r2SCAN+rVV10 run on Mo (110), bare, bis(cyclopentadienyl)dihydridomolybdenum adsorbed on a full inhibitor layer of bis(dimethylamino)dimethylsilane (bound by SiMe2(NMe2)2 → SiC6H17N2* + ½ H2; 2.0 per nm²), less one molecule per cell,, 1.54 nm² cell finished: shortest H–Mo distance between the molecule and the surface (H in the molecule, Mo in the surface) = 1.87 Å, shortest Mo–Mo distance between the molecule and the surface = 2.66 Å, z-position of the precursor Mo relative to the top heavy atom of the undisturbed layer = -2.5 Å, Bader net charge of the adsorbate = -1.23 e